Calculations on a surface Mo atom (bonded to H and 10 Mo, and to 2 C of the adsorbate; 0.1 Å above the adsorbate-free surface's top heavy atom) beside reacted GaEt3 (split into C4H10Ga (on Mo) and C2H5 (on Mo)) on bare Mo(110) slab (θ = 0.89 nm⁻²) with r2SCAN+rVV10 (remark: other products may be lower) yield a length of the Mo–H bond of 2.06 Å, a shortest Mo–Mo bond of 2.71 Å, a maximum Mo–Mo bond length of 3.16 Å, a closest Mo–C contact distance to the adsorbate of 2.26 Å and a maximum Mo–C bond distance to the adsorbate of 2.53 Å.